Simulation summary

* Si at the Σ19 (116)[1-10] symmetric tilt grain boundary in bcc W, most stable site, one solute atom per 0.62 nm²: r2SCAN meta-GGA shortest Si-W distance from the solute 2.54 Å, Bader charge of the Si solute -0.61 e, Voronoi volume of the Si solute 14.2 Å³